Computed values

With MACE-MPA-0 (machine-learned potential), we obtain for BaFeCoP₂ (space group #119) a C44 of 49.93 GPa, a VRH Poisson's ratio of 0.280, a longitudinal wave velocity of the polycrystalline aggregate of 5.277 km s⁻¹, a transverse wave speed cT in a polycrystalline solid of 2.919 km s⁻¹ and a θD from the mean sound velocity of 369.0 K. Calculations on LuOs₂Al₂B (space group #123) with PET-OMat-S (machine-learned potential) yield a C44 of 53.92 GPa, a VRH Poisson's ratio of 0.266, a longitudinal wave velocity of the polycrystalline aggregate of 5.074 km s⁻¹, a transverse wave speed cT in a polycrystalline solid of 2.865 km s⁻¹ and a θD from the mean sound velocity of 377.6 K. With PET-OMat-S+D3(BJ) (machine-learned potential), we obtain for CdZn₂SeTe₂ (space group #156) a C44 of 15.88 GPa, a VRH Poisson's ratio of 0.331, a longitudinal wave velocity of the polycrystalline aggregate of 3.542 km s⁻¹, a transverse wave speed cT in a polycrystalline solid of 1.780 km s⁻¹ and a θD from the mean sound velocity of 194.8 K. Calculations on BeO (beryllium monoxide) (space group #176) with PET-OMAD-S (machine-learned potential) yield a C44 of 96.10 GPa, a VRH Poisson's ratio of 0.263, a longitudinal wave velocity of the polycrystalline aggregate of 10.79 km s⁻¹, a transverse wave speed cT in a polycrystalline solid of 6.114 km s⁻¹ and a θD from the mean sound velocity of 1006 K. In the lab, BeO (P63mc) shows a longitudinal speed of sound of 12.16 km/s (298 K), a transverse speed of sound of 7.03 km/s (ceramic, Thermalox grade, sample density 2.84 g/cm3) and a Debye temperature of 1180 K (calorimetric). In the lab, BeO (hexagonal, P63mc) shows a Poisson's ratio of 0.26 (ceramic, 99.5% pure). Calculations on Ni₃GaSi₂ (space group #191) with MACE-MPA-0 (machine-learned potential) yield a C44 of 72.80 GPa, a VRH Poisson's ratio of 0.264, a longitudinal wave velocity of the polycrystalline aggregate of 6.710 km s⁻¹, a transverse wave speed cT in a polycrystalline solid of 3.801 km s⁻¹ and a θD from the mean sound velocity of 530.1 K. Calculations on VGe₂ (vanadium digermanide) (space group #139) with PET-OMAD-S (machine-learned potential) yield a C44 of 130.8 GPa, a VRH Poisson's ratio of 0.211, a longitudinal wave velocity of the polycrystalline aggregate of 5.980 km s⁻¹, a transverse wave speed cT in a polycrystalline solid of 3.620 km s⁻¹ and a θD from the mean sound velocity of 490.9 K. With MACE-MPA-0 (machine-learned potential), we obtain for Y2PdGa (space group P4/mmm) a C44 of 39.74 GPa, a VRH Poisson's ratio of 0.298, a longitudinal wave velocity of the polycrystalline aggregate of 4.401 km s⁻¹, a transverse wave speed cT in a polycrystalline solid of 2.359 km s⁻¹ and a θD from the mean sound velocity of 277.5 K. With SevenNet-0 (machine-learned potential), we obtain for Hf4Al (space group I4/m) a C44 of 13.11 GPa, a VRH Poisson's ratio of 0.454, a longitudinal wave velocity of the polycrystalline aggregate of 3.231 km s⁻¹, a transverse wave speed cT in a polycrystalline solid of 0.942 km s⁻¹ and a θD from the mean sound velocity of 116.0 K. With SevenNet-0+D3(BJ) (machine-learned potential), we obtain for Cd4MgS3Te2 (space group R3m) a C44 of 8.63 GPa, a VRH Poisson's ratio of 0.392, a longitudinal wave velocity of the polycrystalline aggregate of 3.581 km s⁻¹, a transverse wave speed cT in a polycrystalline solid of 1.508 km s⁻¹ and a θD from the mean sound velocity of 167.0 K. With MACE-MPA-0+D3(BJ) (machine-learned potential), we obtain for ScGaWO₆ (space group #163) a C44 of 80.67 GPa, a VRH Poisson's ratio of 0.303, a longitudinal wave velocity of the polycrystalline aggregate of 6.669 km s⁻¹, a transverse wave speed cT in a polycrystalline solid of 3.546 km s⁻¹ and a θD from the mean sound velocity of 528.2 K. With PBEsol+SOC, we obtain for MgPtSn (space group F-43m) a C44 of 36.25 GPa, a VRH Poisson's ratio of 0.346, a longitudinal wave velocity of the polycrystalline aggregate of 4.042 km s⁻¹, a transverse wave speed cT in a polycrystalline solid of 1.961 km s⁻¹ and a θD from the mean sound velocity of 239.5 K. Calculations on Ta2MoZn (space group P4/mmm) with PET-MAD-S 1.6 (machine-learned potential) yield a C44 of 77.84 GPa, a VRH Poisson's ratio of 0.326, a longitudinal wave velocity of the polycrystalline aggregate of 4.532 km s⁻¹, a transverse wave speed cT in a polycrystalline solid of 2.305 km s⁻¹ and a θD from the mean sound velocity of 303.5 K.